Simulation summary

CdBeO2 (I-42d) by DFT-r2SCAN -> formation energy from the elements -2.01 eV/atom
gamma-Pb3V2O8 (11-20) surface by r²SCAN+rVV10 -> E_surf 0.55 J m⁻²